First-principles data

| Compound | Space group | Case | Functional | Remark | Result |
|---|---|---|---|---|---|
| Cu₂Ti₃O₈ | C2/m | - | r2SCAN+U | - | mean atomic volume 10.9 A^3/atom |
| SrGa₁₂O₁₉ | P6₃/mmc | - | G₀W₀@r2SCAN | - | theoretical difference between the direct and fundamental G0W0 band gaps without excitonic effects 0.00 eV |
| Na2ZnO2 | P21/c | - | HSE | - | theoretical smallest direct gap 3.09 eV; D_calc 3.63 g/cm^3; energy above the convex hull of competing phases -3 meV per atom |
| Nd2Pt2O7 | Fd-3m | - | HSE | 4f levels left out | theoretical VBM–CBM gap 2.67 eV |
| HgZn₂Se₃ | Cc | - | r²SCAN | - | E_f -0.64 eV atom⁻¹ |
| Na₄Au₃Al | R3m | - | r²SCAN | - | net magnetization 0.00 Bohr magnetons per atom |
| Pb₂YSbO₆ | C2/c | - | Boltzmann equation in r2SCAN | - | coherence fraction κC/(κP + κC) at 300 K from r2SCAN BTE calculations 33.82 %; lattice thermal conductivity anisotropy ratio κ_max/κ_min at 300 K (BTE, r2SCAN) 1.25; κ_lat along the lowest-conductivity axis (T = 300 K, r²SCAN) 1.26 W/mK; mean ratio of phonon line width to phonon frequency at 300 K (DFT-BTE, r2SCAN) 5.23 %; lattice thermal conductivity (κxx + κyy + κzz)/3 at 300 K (r2SCAN, BTE) 1.41 W/mK |
| SrCo2In9 | P6/mmm | - | r²SCAN | - | D_calc 7.38 g/cm^3; energy above the convex hull of competing phases 22 meV per atom; cohesive energy of the solid 2.89 eV atom⁻¹; density of states at the Fermi level 0.21 per eV per atom |
| Tl₄SiS₄ | P2₁/c | - | HSE | - | E_f -0.59 eV atom⁻¹ |
| Li₃Ag | Pmmn | - | r²SCAN | - | D_calc 3.19 g/cm^3; energy above the convex hull of competing phases -4 meV per atom; cohesive energy of the solid 2.02 eV atom⁻¹; density of states at the Fermi level 0.33 per eV per atom |
| Sc₂Ni₂Zn | P4/m | spin-orbit: if heavy | linear response in r2SCAN | - | electron-phonon coupling constant λ 0.53 |
| Gd₃CuO₆ | P1̄ | - | r2SCAN+U | - | mean linear CTE at 300 K (r2SCAN+U, full QHA) 7.8 ppm/°C; fraction of the positive contribution to thermal expansion canceled by modes with negative Grüneisen parameters at 300 K (r2SCAN+U) 2 % |